Computed values

crystal & space group & system & theory & remark & result \\
\hline
TaPt & Pmma & Zn substituting for Pt, 1 in 16 & r2SCAN & - & substitution energy 1.42 eV \\
Zr4Rh4Sb3As & P-43m & - & PET-MAD-S 1.6 (machine-learned potential) & - & compression modulus 136 GPa \\
RuNiSi & - & (001) film, about 10 Å thick (on the ordered crystal's own axes), with Pd for the outermost Ni & HSE06 & - & theoretical bandgap energy 0.00 eV \\
yttrium scandium aluminum nitride (YSc4AlN6) & P3m1 & - & HSE06 & - & heat of formation -1.87 eV atom⁻¹ \\
Sc5C & R-3m & (11-20) surface, 4.9 Å film & PBEsol & - & γ_surf 1.59 J/m² \\
AuAsS4 & P-1 & neutral S-site vacancy (V_S) (site 2 of 4), 36-atom supercell, referenced to the pure elements & r²SCAN+rVV10 & - & formation energy E_f 1.22 eV \\
SnAu4SiSb2 & Imma & - & PET-OMAD-S (machine-learned potential) & - & volume per atom 21.2 A^3/atom \\
Mg6RhBi2 intermetallic & P-62m & (10-10) surface plane, 21.1 Å thin film & PBEsol & - & γ_surf 0.51 J/m² \\
barium hafnium vanadium oxide (BaHfV2O8) & P-3m1 & substitutional Mo impurity at the vanadium site (Mo_V), on 1 of 6 sublattice sites & r2SCAN & - & total spin moment per cell 0.981 μB; largest atomic spin magnetic moment 0.137 μB \\
Cu3Au-type Pt3Cr & - & substitutional Si impurity at the Cr site (Si_Cr), on 1 of 8 sublattice sites & HSE06 & - & density of states within about 0.4 eV of the Fermi energy 0.757 states/eV per atom; spin polarisation of the electronic states near the Fermi level 30.14 %; total spin moment per cell 24.62 μB; largest atomic spin magnetic moment 3.656 μB \\
francium rubidium manganese fluoride (FrRbMnF6) & F-43m & (110) surface plane, 9.4 Å thin film & r²SCAN+rVV10 & - & largest atomic spin magnetic moment 2.562 μB \\
lanthanum antimonide & - & (110)-oriented film, ≈15-Å-thick layer & PBEsol & doubtful & density of states within about 0.2 eV of the Fermi energy 0.472 states/eV per atom \\
Sc3Zr intermetallic & P-6m2 & - & HSE06 & - & theoretical bandgap energy 0.00 eV \\
iridium tungsten oxide (IrWO5) & Amm2 & - & r2SCAN & - & a 3.762 angstrom; lattice parameter b 3.920 angstrom; lattice constant c 12.34 angstrom \\
Ti2TaRu6Al3 intermetallic & P-3m1 & (10-10) surface plane, 3.7 Å thin film & PBEsol & - & γ_surf 2.94 J/m² \\
rubidium telluride (Rb2Te5) & C2/m & (001) surface plane, 5.1 Å thin film & r²SCAN+rVV10 & - & ionization potential 3.47 eV \\
Ti3WRu2 intermetallic & P4/mmm & (110) surface plane, 4.3 Å thin film & r2SCAN & - & average nearest-neighbor distance ⟨dNN⟩ 2.511 angstrom; distance between the top and bottom atomic planes of the slab 2.320 angstrom; separation of the closest pair of atoms 2.493 angstrom \\
palladium(II) chloride & - & neutral Pd on the Cl site (Pd_Cl) in a sheet, 36-atom simulation cell & r²SCAN+rVV10 & doubtful & ionization potential 6.40 eV \\
tetragonal strontium hafnate & - & substitutional Ag impurity at the Sr site (Ag_Sr), on 1 of 6 sublattice sites & PBEsol0 & doubtful & total spin moment per cell 0.500 μB; largest atomic spin magnetic moment 0.087 μB \\
Tl2Se3 & C2/c & (010) surface, 9.4 Å film & WC & - & ionization potential 4.47 eV \\
Zr4FeCo & I422 & Mo substituting for Zr, 1 in 16 & SOGGA & doubtful: it includes the strain energy of another functional's geometry & substitution energy 0.81 eV \\
HfZr3Cr2Mn6 intermetallic & R3m & - & LDA & - & density of states within about 0.4 eV of the Fermi energy 1.206 states/eV per atom; spin polarisation of the electronic states near the Fermi level 10.93 %; largest atomic spin magnetic moment 0.616 μB \\
In5Al3As4Sb4 & R3m & neutral O interstitial, 48-atom cell, from the pure elements & r2SCAN & - & formation energy E_f -1.04 eV \\
Hg6Mg4Te5S3Se2 & C2 & - & r2SCAN & - & electron effective mass 0.07 m0 \\
Sn2TiS2Se4 & C2/m & two-dimensional crystal, 2 monolayers & HISS & - & ionization potential 6.49 eV \\
MgRhIn2 & Cmcm & neutral In vacancy, 24-atom cell & r2SCAN & - & average outward displacement of the defect's nearest neighbors -0.209 angstrom; maximum host-atom displacement 1.501 angstrom \\
Cd6S2Se3Te & P3m1 & - & r2SCAN & - & a 4.325 angstrom; lattice constant c 21.22 angstrom \\
ThSi2-type YSi2 & I41/amd & Ag substituting for Si, 25% Ag & HSE06 & - & density of states within about 0.4 eV of the Fermi energy 0.268 states/eV per atom \\
hafnium zirconium tin selenide (HfZrSnSe6) & R3 & two-dimensional crystal, 2 monolayers & rVV10 & - & EA 5.86 eV \\
(11-20) Al2Ga2N3P surface & R3m & 4.9 Å thin film & HISS & - & theoretical bandgap energy 2.14 eV \\
RhP3 & Im-3 & Ru substituting for Rh, 1 in 8 & HSE06 & - & substitution energy 0.48 eV \\
Mg6ZnIn2 intermetallic & P-62m & (10-10) surface plane, 7.0 Å thin film & PBEsol & - & γ_surf 0.70 J/m² \\